DFT results

| compound | symmetry | case | experimental value | method | remark | result |
|---|---|---|---|---|---|---|
| Ba4Co2Ag2CN | I4/mmm | - | - | DFT-PBEsol | - | near-Fermi-level density of states (DOS, window half-width ≈ 0.4 eV) 0.561 states/eV per atom; highest zone-center phonon frequency of the computed cell 797.4 1/cm |
| Zr4Fe4AlGa | C2/m | - | - | DFT-r2SCAN | - | average volume per atom 16.0 Å³/atom |
| Mg4SSe3 | Amm2 | - | - | DFT-r2SCAN | - | average volume per atom 25.3 Å³/atom |
| NaAg2Cl3 | I4/mmm | - | - | MS0 | - | average volume per atom 21.8 Å³/atom |
| SrInO6I | P312 | - | - | DFT-HSE06 | - | calculated minimum direct band gap 4.301 eV |
| Ir5Pt3 | P4/mmm | - | - | r2SCAN+SOC | - | near-Fermi-level density of states (DOS, window half-width ≈ 0.2 eV) 1.239 states/eV per atom |
| Ba3Mg3Sb2AsH3 | R3 | - | - | vdW-DF-C09 | - | incompressibility 38 GPa |
| Cs3RbLi2P2 | Pm | - | - | DFT (LDA) | - | average electron effective mass 0.23 m_e |
| MgTiRuIr | F-43m | (111) in-plane biaxial strain of +2% | - | PET-MAD-S 1.6 (machine-learned potential) | - | strain energy 10.40 meV per atom; mean in-plane stress σ_∥ (positive = tensile) 5.617 GPa |
| wurtzite BeTe | P63mc | (11-20) in-plane biaxial strain of +0.75% | unstrained BeTe (zinc blende, F-43m): band gap 2.8 eV (300 K, indirect, optical reflection) | DD-RSH-CAM | - | calculated band-gap energy 3.06 eV |
| wolframite-type ScTaO4 | P2/c | [100] axis strained uniaxially by -1% | - | PET-OMat-S+D3(BJ) (machine-learned potential) | - | average volume per atom 11.7 Å³/atom |
| Mn3CoSn8 | P422 | - | - | DFT-r2SCAN | without LO-TO splitting | maximum zone-center phonon frequency (no LO-TO splitting) 208 1/cm |
| K2SnGeTe4 | Fmm2 | - | - | TPSSh | - | calculated minimum direct band gap 0.925 eV |
| Au2MnZrSe4 | Fmm2 | - | - | DFT-HSE06 | - | net spin moment 0.00 μ_B/atom |
| LiNO3 | R32 | - | - | PET-MAD-S 1.6 (machine-learned potential) | - | average volume per atom 10.1 Å³/atom |
| Sr5ZnO6 | C2/m | - | - | DFT-r2SCAN | - | formation energy per atom -2.64 eV/atom |
| CaAg3Ga2 | Cmmm | (001) plane strained biaxially by +2%, remaining dimensions unchanged | - | MACE-MPA-0 (machine-learned potential) | without LO-TO splitting | maximum zone-center phonon frequency (no LO-TO splitting) 167 1/cm |
| Sn2Hg3Se2Te3 | R3m | - | - | DFT-PBEsol | - | near-Fermi-level density of states (DOS, window half-width ≈ 0.2 eV) 0.323 states/eV per atom |
| LuH2S2Cl | P21/m | - | - | DFT-PBEsol | - | calculated minimum direct band gap 2.014 eV |
| Fr2NbSeI5 | I4mm | - | - | DFT-PBEsol | - | formation energy per atom -1.12 eV/atom |
| ZnGa2Se2 | R-3m | - | - | DFT-PBEsol | without LO-TO splitting | maximum zone-center phonon frequency (no LO-TO splitting) 303 1/cm |
| TiGe | P4/mmm | - | - | DFT-r2SCAN | - | near-Fermi-level density of states (DOS, window half-width ≈ 0.2 eV) 0.517 states/eV per atom; direction-averaged Drude plasma frequency 5.489 eV; bare in-plane plasma frequency ω_p,ab 5.977 eV; c-axis unscreened plasma energy 4.352 eV; orientation-averaged ρλ product 10.55 10⁻¹⁶ Ω m²; in-plane ρ_0 × λ (⊥ c) 9.315 10⁻¹⁶ Ω m² |
| Sr4CdHgAs4 | Cm | (001) in-plane biaxial strain of -0.5% | - | DFT-PBEsol | - | strain energy 0.384 meV per atom; mean in-plane stress σ_∥ (positive = tensile) -0.443 GPa |
| Cu2GeS2Se | Imm2 | (001) in-plane biaxial strain of +0.5% | - | HISS | doubtful | calculated band-gap energy 1.22 eV |